Formula, Symmetry, System, Theory, Remark, Result
Rb4BeAsP, R3m, -, WC, -, hole mass (harmonic mean over directions) 1.686 m_e
Cd2AsN3, Cmc21, -, r2SCAN, -, hole mass (harmonic mean over directions) 1.024 m_e
MgSn2Se3, C2/c, -, vdW-DF-cx, doubtful: the gap is so narrow that the bands may be inverted, hole mass (harmonic mean over directions) 0.201 m_e
Ba3CaGe2O8, P-3m1, -, r2SCAN, doubtful, hole mass (harmonic mean over directions) 3.084 m_e
Zn3Al3Si2TaO14, P321, -, r²SCAN-L, doubtful, hole mass (harmonic mean over directions) 5.613 m_e
C14H14Br2N2OZn, P-1, -, LDA, doubtful, hole mass (harmonic mean over directions) 2.604 m_e
Zr2N2O, I4/mmm, "+3% biaxial strain in the (100) plane, other dimensions held", SCAN+rVV10, doubtful, hole mass (harmonic mean over directions) 0.778 m_e
Ba3Sc4O9, R-3, -, HLE16, doubtful, hole mass (harmonic mean over directions) 1.915 m_e
MgMoN2, P63mc, -, WC, doubtful: the gap is so narrow that the bands may be inverted, hole mass (harmonic mean over directions) 0.684 m_e
cyclododecasulfur (elemental sulfur), -, -3% biaxial strain in the (001) plane, rev-vdW-DF2, doubtful, hole mass (harmonic mean over directions) 1.336 m_e
KMgBiI6, P312, at 3 GPa, rSCAN, doubtful, hole mass (harmonic mean over directions) 1.395 m_e
C10H14O4Pt, P-1, -, rVV10, doubtful, hole mass (harmonic mean over directions) 2.442 m_e
Mg3CdZn3O7, R3m, -2.4% biaxial strain in the (0001) plane, r2SCAN, -, "hole mass (harmonic mean over directions) 0.808 m_e; energy relative to the unstrained cell 11.22 meV/atom; mean in-plane stress, positive in tension -6.003 GPa"
CClN, I4mm, -, HSE06+D3, doubtful, hole mass (harmonic mean over directions) 1.754 m_e
CN2OSe2, P212121, -, r²SCAN+D3(BJ), -, hole mass (harmonic mean over directions) 3.043 m_e
Cu2InBS4, I-4, -, r2SCAN, doubtful, hole mass (harmonic mean over directions) 1.038 m_e
rhombohedral boron nitride, -, at 1.5 GPa, r²SCAN+rVV10, doubtful, hole mass (harmonic mean over directions) 0.915 m_e
Ge2H7N3O2, P-1, -, HSE06+D3(BJ), doubtful, hole mass (harmonic mean over directions) 2.568 m_e
NbSeSH, R3m, -4.5% uniaxial strain along [11-20], TM, -, hole mass (harmonic mean over directions) 0.698 m_e
Li2CaNb2O7, I4/mmm, -, WC, -, hole mass (harmonic mean over directions) 1.633 m_e
Pb2ZnGe2O7, P-421m, -, r2SCAN, doubtful, hole mass (harmonic mean over directions) 3.022 m_e
K2SrCd2Te4, C2/m, -, mBJ, doubtful, hole mass (harmonic mean over directions) 0.836 m_e
orthorhombic perovskite bismuth indate, Pna21, +0.8% uniaxial strain along [010], r2SCAN, doubtful, hole mass (harmonic mean over directions) 2.738 m_e
In2AlP2As, P3m1, -0.8% biaxial strain in the (0001) plane, r2SCAN, -, "hole mass (harmonic mean over directions) 0.218 m_e; energy relative to the unstrained cell 1.534 meV/atom; mean in-plane stress, positive in tension -1.235 GPa"
K2TlPO4, Imm2, -1.5% biaxial strain in the (001) plane, PBEsol, doubtful, hole mass (harmonic mean over directions) 1.225 m_e
Ca2SnSe4, Cmmm, -, PBEsol, -, hole mass (harmonic mean over directions) 0.322 m_e; shear modulus (Hill average) 22.80 GPa; Young's modulus (Hill average) 56.67 GPa; median energy of the optical transitions 4.719 eV; Poisson's ratio (Hill average) 0.243
CsAuHgTe2, Cmme, -, MGGAC, -, hole mass (harmonic mean over directions) 0.578 m_e
NiCdF6, R-3, -1% uniaxial strain along [0001], PBEsol, -, "hole mass (harmonic mean over directions) 4.199 m_e; energy relative to the unstrained cell 0.204 meV/atom; uniaxial stress, positive in tension -0.471 GPa"
Ag2Al2SeS3, C2/m, -, vdW-DF3-opt2, -, hole mass (harmonic mean over directions) 1.018 m_e
C6H5BrN2, P-1, at 4 GPa, GLLB-SC, doubtful, hole mass (harmonic mean over directions) 6.012 m_e
ZnCu2SiTe3S, Pc, -, PBEsol+D3(BJ), -, hole mass (harmonic mean over directions) 0.288 m_e
Ra2Sr2SiGe, P-4m2, -, HSE06, doubtful, hole mass (harmonic mean over directions) 0.510 m_e